Simulation summary

MnPd₆W in P4/mmm by r2SCAN + spin-orbit coupling -> Mn orbital magnetic moment (spin quantization axis along c) 0.015 μB, Mn orbital moment for magnetization along the a axis 0.015 μB
ordered Zr₀.₅Ti₀.₅I₃ in C2/m by r2SCAN + spin-orbit coupling -> m_orb(Ti) for M ∥ [104] -0.010 μB
Fe₂Ni₉Rh in P4/mmm by r2SCAN + spin-orbit coupling -> Fe orbital magnetic moment (spin quantization axis along c) 0.052 μB, Rh orbital magnetic moment (spin quantization axis along c) 0.084 μB, Fe orbital moment for magnetization along the a axis 0.055 μB, Rh orbital moment for magnetization along the a axis 0.098 μB
FeTa₃W₂ in P4/mmm by r2SCAN + spin-orbit coupling -> W orbital magnetic moment (spin quantization axis along c) 0.009 μB, W orbital moment for magnetization along the a axis 0.005 μB
GeMnSe₃ in R3̄ by r2SCAN + spin-orbit coupling -> Mn orbital magnetic moment (spin quantization axis along c) 0.012 μB, Se orbital magnetic moment (spin quantization axis along c) 0.007 μB, Mn orbital moment for magnetization along the a axis 0.026 μB, Se orbital moment for magnetization along the a axis 0.016 μB
CrRh₉VW in R3m by r2SCAN + spin-orbit coupling -> Cr orbital magnetic moment (spin quantization axis along c) 0.013 μB, Cr orbital moment for magnetization along the a axis 0.009 μB
FeNi₅Rh₄ in C2/m by r2SCAN + spin-orbit coupling -> Fe orbital magnetic moment (spin quantization axis along [0.17 0 1]) 0.057 μB, Fe orbital moment for magnetization along the b axis 0.057 μB
CrMnP in P6̄2m by r2SCAN + spin-orbit coupling -> Cr orbital magnetic moment (spin quantization axis along c) -0.013 μB, Mn orbital magnetic moment (spin quantization axis along c) 0.014 μB, Cr orbital moment for magnetization along the a axis -0.014 μB, Mn orbital moment for magnetization along the a axis 0.012 μB
Al₄Co₅Si in P4/mmm by r2SCAN + spin-orbit coupling -> Si orbital magnetic moment (spin quantization axis along c) -0.003 μB, Si orbital moment for magnetization along the a axis -0.002 μB
Co₃RhTi₄ in R3̄m by r2SCAN + spin-orbit coupling -> Rh orbital magnetic moment (spin quantization axis along c) 0.013 μB, Rh orbital moment for magnetization along the a axis 0.013 μB
B₂CrMn in Amm2 by r2SCAN + spin-orbit coupling -> Mn orbital moment for magnetization along the a axis 0.015 μB, Mn orbital magnetic moment (spin quantization axis along [0 1 −0.13]) 0.012 μB
Hf2FePt9 in P4/mmm by r2SCAN + spin-orbit coupling -> Fe orbital moment for magnetization along the a axis 0.056 μB, Fe orbital magnetic moment (spin quantization axis along c) 0.060 μB
Ir₃MnZr₂ in R3̄m by r2SCAN + spin-orbit coupling -> Zr orbital magnetic moment (spin quantization axis along [0.50 1 −0.39]) -0.008 μB, Mn orbital magnetic moment (spin quantization axis along [0.50 1 −0.39]) 0.052 μB, Ir orbital magnetic moment (spin quantization axis along [0.50 1 −0.39]) 0.000 μB, Zr orbital moment for magnetization along the a axis -0.010 μB, Mn orbital moment for magnetization along the a axis 0.084 μB, Ir orbital moment for magnetization along the a axis 0.010 μB
WMn2B4 in Immm by r2SCAN + spin-orbit coupling -> W orbital moment for magnetization along the b axis 0.008 μB
FeMnRuSi in F4̄3m by r2SCAN + spin-orbit coupling -> m_orb(Mn) for M ∥ [1 1̄ 1] 0.022 μB, m_orb(Fe) for M ∥ [1 1̄ 1] 0.017 μB, m_orb(Mn) for M ∥ [110] 0.022 μB, m_orb(Fe) for M ∥ [110] 0.024 μB
FeRh₄SiZn₂ in P4/mmm by r2SCAN + spin-orbit coupling -> Fe orbital magnetic moment (spin quantization axis along c) 0.060 μB, Rh orbital magnetic moment (spin quantization axis along c) 0.012 μB, Fe orbital moment for magnetization along the a axis 0.056 μB, Rh orbital moment for magnetization along the a axis 0.013 μB
Mn2PtGa in P4/mmm by r2SCAN + spin-orbit coupling -> Mn orbital magnetic moment (spin quantization axis along c) 0.021 μB, Ga orbital magnetic moment (spin quantization axis along c) 0.007 μB, Mn orbital moment for magnetization along the a axis 0.028 μB, Ga orbital moment for magnetization along the a axis 0.000 μB
Au₂Fe₃ in I4/mmm by r2SCAN + spin-orbit coupling -> Au orbital moment for magnetization along the b axis 0.036 μB
CoNbRhZn in F4̄3m by r2SCAN + spin-orbit coupling -> Rh orbital moment for magnetization along the a axis 0.008 μB, Rh orbital magnetic moment (spin quantization axis along c) 0.008 μB
CoIn₂Sc in Cmcm by r2SCAN + spin-orbit coupling -> Sc orbital moment for magnetization along the a axis -0.006 μB, Sc orbital magnetic moment (spin quantization axis along c) -0.009 μB, Co orbital magnetic moment (spin quantization axis along c) 0.068 μB
CuMnPtRh in Pmmm by r2SCAN + spin-orbit coupling -> Mn orbital magnetic moment (spin quantization axis along c) 0.030 μB, Mn orbital moment for magnetization along the a axis 0.027 μB
AlCoFe₂ in Immm by r2SCAN + spin-orbit coupling -> Fe orbital moment for magnetization along the b axis 0.059 μB, Fe orbital magnetic moment (spin quantization axis along c) 0.053 μB
copper iron selenide in P4̄2m by r2SCAN + spin-orbit coupling -> Fe orbital magnetic moment (spin quantization axis along c) 0.069 μB, Fe orbital moment for magnetization along the a axis 0.070 μB
AuFeLa₂N in P4/mmm by r2SCAN + spin-orbit coupling -> Au orbital magnetic moment (spin quantization axis along c) -0.003 μB, Fe orbital moment for magnetization along the b axis 0.039 μB, Au orbital moment for magnetization along the b axis -0.002 μB
Ni3Rh2Pt4 in C2/m by r2SCAN + spin-orbit coupling -> Rh orbital moment for magnetization along the b axis 0.053 μB, Rh orbital magnetic moment (spin quantization axis along [1 0 −0.07]) 0.047 μB
CrIr₂Rh₅ in I4/mmm by r2SCAN + spin-orbit coupling -> Cr orbital magnetic moment (spin quantization axis along c) 0.021 μB, Ir orbital magnetic moment (spin quantization axis along c) 0.009 μB, Cr orbital moment for magnetization along the a axis 0.010 μB, Ir orbital moment for magnetization along the a axis 0.000 μB
MnNbO₆V in Cm by r2SCAN + spin-orbit coupling -> V orbital magnetic moment (spin quantization axis along [1 0 0.35]) -0.003 μB
MnSc₃ in Cmcm by r2SCAN + spin-orbit coupling -> Mn orbital moment for magnetization along the a axis 0.009 μB, Mn orbital moment for magnetization along the b axis 0.010 μB
AlCrF₆ in P3̄1c by r2SCAN + spin-orbit coupling -> Cr orbital magnetic moment (spin quantization axis along c) -0.026 μB, m_orb(Cr) for M ∥ [1 1̄ 0] -0.026 μB
AlCrRh₂ in P4/mmm by r2SCAN + spin-orbit coupling -> Cr orbital magnetic moment (spin quantization axis along c) 0.007 μB, Cr orbital moment for magnetization along the a axis 0.005 μB
Ti3FeRh2 in Cmmm by r2SCAN + spin-orbit coupling -> Fe orbital magnetic moment (spin quantization axis along c) 0.026 μB, Rh orbital magnetic moment (spin quantization axis along c) 0.014 μB, Fe orbital moment for magnetization along the a axis 0.025 μB, Rh orbital moment for magnetization along the a axis 0.012 μB
Zr3Fe5Co3Al in R3m by r2SCAN + spin-orbit coupling -> Al orbital magnetic moment (spin quantization axis along c) -0.003 μB, Al orbital moment for magnetization along the a axis -0.003 μB